r2SCAN+rVV10//rev-vdW-DF2 gives the elementary step SiH₃SiHSiH₃* → SiH₃SiH* + SiH₃* on Ni-terminated δ-phase Ni₂Si(100) (b < a < c setting) (remark: the same calculation in rev-vdW-DF2 missed its lab check; a bond is so stretched that an adsorbate may be little more than its pieces; the barrier may be too low, as DFT didn't follow the whole path; only an estimate, as no saddle converged) an activation barrier relative to the adsorbed reactant of 0.43 eV.
RPBE//rev-vdW-DF2 gives the reaction Co(CH3C(O)CHC(CH2)O)(acac)* → Co(acac)* + CH3C(O)CHC(CH2)O* on Al/Co-terminated CoAl(110) (acac: acetylacetonate) (remark: the program warned about an electronic state; the barrier may be far too high, as the path may not begin at the reactant's lowest pose; DFT didn't follow the whole path) an activation barrier relative to the adsorbed reactant of 0.25 eV.
optB88-vdW//rev-vdW-DF2 predicts that the reaction AlH(N(CH3)2)2* → Al(N(CH3)2)2* + H* on Al-terminated Al3Ti(110) (remark: the same calculation in rev-vdW-DF2 missed its lab check) has an activation barrier relative to the adsorbed reactant of 0.48 eV and an Ea,app (from the gas-phase reactant) of -2.31 eV.
rev-vdW-DF2 gives the reaction CHCHO* → CHCO* + H* on W(110) (remark: this method missed its lab check) an activation barrier relative to the adsorbed reactant of 0.57 eV.
RPBE//rev-vdW-DF2 gives the AlH₂F* → AlHF* + H* step on the Al-terminated γ-TiAl(110) slab (remark: a bond is so stretched that an adsorbate may be little more than its pieces) an activation barrier relative to the adsorbed reactant of 0.16 eV.
rev-vdW-DF2 gives the reaction Ir(C2H4)2(Cp)* → Ir(C2H4)(Cp)* + C2H4* on Ir(111) (remark: this method missed its lab check; only an estimate, as no saddle converged) an activation barrier relative to the adsorbed reactant of 1.19 eV and an Ea,app (from the gas-phase reactant) of 0.12 eV.
optB88-vdW//rev-vdW-DF2 gives the elementary step *EtCp → *cyclo[C(CH₂CH₃)CCHCHCH] + *H over Ru(10-15) (remark: the same calculation in rev-vdW-DF2 missed its lab check) an activation barrier relative to the adsorbed reactant of 0.64 eV.
r2SCAN+rVV10//rev-vdW-DF2 gives the elementary step RhCl(CO)* → RhCl* + CO* on Rh(111) at an Cl precoverage of 3.0 nm⁻² (supercell area of 1.01 nm²) (remark: the same calculation in rev-vdW-DF2 missed its lab check on clean surfaces' barriers; the saddle has no imaginary mode on a rigid slab; the slab's lower magnetic state isn't used) an activation barrier relative to the adsorbed reactant of 0.75 eV, an activation barrier for the back reaction starting from separately adsorbed products of 0.17 eV and an ETS(covered) − ETS(clean), both relative to the gas phase of 0.27 eV.